Bi4SeS (space group P-3m1) by PET-MAD-S 1.6 (machine-learned potential) (remark: doubtful: it includes the strain energy of another functional's geometry) → E_form -0.20 eV per atom
Ni12AlSi3 (space group P4/mmm) by MACE-MPA-0 (machine-learned potential) → E_form -0.44 eV per atom
Mg3Zn4Te7 (space group Cm, #8) by GGA-PBEsol → E_form -0.57 eV per atom
Y3PBi2 (space group P-3m1, #164) by HSE (remark: doubtful: it includes the strain energy of another functional's geometry) → E_form -1.33 eV per atom